| formula | space group | case | method | remark | result |
|---|---|---|---|---|---|
| ZnInGaO4 | R3m | interstitial Ag | HSE06 | a lower state may be missing; a charge may not be stable; this method missed its lab check | most positive thermodynamically stable charge state 3 e |
| monoclinic HfO2 | P21/c | interstitial Co | HSE06 | a lower state may be missing; this method missed its lab check | most positive thermodynamically stable charge state 3 e; lowest stable charge state -1 e |
| cubic AlAs | - | Ni replacing Al | HSE06 | this method missed its lab check | most positive thermodynamically stable charge state 0.00 e |
| 4H-SiC | - | interstitial Mo | HSE06 | a lower state may be missing; this method missed its lab check | most positive thermodynamically stable charge state 3 e; lowest stable charge state 0.00 e |
| romarchite (SnO) | - | interstitial Al | HSE06 | a lower state may be missing; a further charge may be stable; this method missed its lab check | most positive thermodynamically stable charge state 1 e; lowest stable charge state 0.00 e |
| alpha-AlF3 | R-3c | interstitial Ru | HSE06 | a lower state may be missing; the carriers may be the host's own; a charge may not be stable; the guest may have taken a host atom's site; a further charge may be stable; this method missed its lab check | most positive thermodynamically stable charge state 4 e |
| cristobalite-like GeSe₂ | I-42d, #122 | interstitial B | DD-RSH-CAM | a lower state may be missing; a charge may not be stable; this method missed its lab check | most positive thermodynamically stable charge state 3 e |
| HfZrO4 | P-1 | W on Hf's site, an ordered alloy | DD-RSH-CAM | - | most positive thermodynamically stable charge state 2 e |
| diamond-cubic Ge | - | substitutional N atom | DD-RSH-CAM | a further charge may be stable; this method missed its lab check | most positive thermodynamically stable charge state 0.00 e; lowest stable charge state -1 e |
| cubic BAs | F-43m | interstitial H | DD-RSH-CAM | not checked against measurements | most positive thermodynamically stable charge state 1 e; lowest stable charge state -1 e |
| tetragonal BaTiO₃ | P4mm, #99 | Cl replacing O, on the 1b site with 2 Ti neighbours at a mean 2.05 Å | HSE06 | the perfect host is probably unstable at 0 K; a further charge may be stable; this method missed its lab check | most positive thermodynamically stable charge state 1 e; lowest stable charge state 0.00 e |
| O2 Zr1 | Pca2₁, #29 | Mo replacing Zr | r²SCAN with HSE06 band edges | - | most positive thermodynamically stable charge state 2 e |
| bixbyite Sc₂O₃ | - | Al replacing Sc, on the 8a site with 6 O neighbours at a mean 2.12 Å | r²SCAN with HSE06 band edges | - | most positive thermodynamically stable charge state 1 e; lowest stable charge state 0.00 e |
| free-standing single layer of 1T-ZrS₂ with one adsorbed zirconium atom | - | - | dielectric-dependent range-separated hybrid r²SCAN | a further charge may be stable | maximum stable defect charge q_max 2 e; most negative stable charge state -2 e |
| zincblende GeSi | F-43m, #216 | W replacing Ge | HSE06 | - | most positive thermodynamically stable charge state 0.00 e; lowest stable charge state -1 e |
| C1 N4 Si2 | Aea2, #41 | interstitial Cl | HSE06 | a lower state may be missing; this method missed its lab check | most positive thermodynamically stable charge state 1 e; lowest stable charge state -1 e |
| sellaite (MgF₂) | - | interstitial Zn | HSE06 | a further charge may be stable; a lower state may be missing; the guest may have taken a host atom's site; this method missed its lab check | most positive thermodynamically stable charge state 2 e |
| 3R-MoS₂ | R3m, #160 | interstitial Fe | r²SCAN+rVV10 with HSE06 band edges | a lower state may be missing; a charge may not be stable; a further charge may be stable | most positive thermodynamically stable charge state 2 e; lowest stable charge state -2 e |
| α-GeSe | Pnma, #62 | As replacing Se | DD-RSH-CAM | this method missed its lab check | most positive thermodynamically stable charge state 0.00 e; lowest stable charge state -1 e |
| Te-I | - | substitutional I atom | DD-RSH-CAM | this method missed its lab check | most positive thermodynamically stable charge state 1 e; lowest stable charge state 0.00 e |
| Al7 In1 N8 | Cm, #8 | Mg replacing In, an ordered alloy | r²SCAN with HSE06 band edges | a further charge may be stable; this method missed its lab check | most positive thermodynamically stable charge state 0.00 e; lowest stable charge state -1 e |
| CuAu-ordered GaAlAs2 | P-4m2 | interstitial Ru, an ordered alloy | r²SCAN with HSE06 band edges | a lower state may be missing | most positive thermodynamically stable charge state 2 e |
| wurtzite ZnO | P6₃mc, #186 | interstitial Co | HSE06 | a lower state may be missing; a further charge may be stable; this method missed its lab check | most positive thermodynamically stable charge state 2 e; lowest stable charge state 0.00 e |
| zincblende GaAs | - | Pb replacing Ga | HSE06 | this method missed its lab check | most positive thermodynamically stable charge state 1 e; lowest stable charge state 0.00 e |
| MgAl2O4 spinel | Fd-3m | B on Mg's site | DD-RSH-CAM | a lower state may be missing; a further charge may be stable; this method missed its lab check | most positive thermodynamically stable charge state 1 e; lowest stable charge state -1 e |
| CdI2-type HfS₂ | - | Sn replacing Hf | r²SCAN+rVV10 with HSE06 band edges | - | most positive thermodynamically stable charge state 0.00 e |
| alpha-quartz SiO2 | P3221 | interstitial Au | HSE06 | a lower state may be missing; the carriers may be the host's own; a charge may not be stable; this method missed its lab check | most positive thermodynamically stable charge state 2 e |
| alpha-Si₃N₄ | P31c, #159 | Pd replacing Si, on the 6c site with 4 N neighbours at a mean 1.74 Å | HSE06 | - | most positive thermodynamically stable charge state 1 e; lowest stable charge state -4 e |
| wurtzite GaN | - | C replacing Ga | HSE06 | this method missed its lab check | most positive thermodynamically stable charge state 1 e; lowest stable charge state 0.00 e |
| monoclinic Ga₂O₃ | - | Sn replacing Ga, on the 4i site with 6 O neighbours at a mean 2.00 Å | r²SCAN with HSE06 band edges | this method missed its lab check | most positive thermodynamically stable charge state 1 e; lowest stable charge state 0.00 e |
| cubic GaP | - | C replacing Ga | DD-RSH-CAM | this method missed its lab check | most positive thermodynamically stable charge state 1 e |
| hexagonal BN | - | Mo replacing B | HSE06 | - | most positive thermodynamically stable charge state 2 e |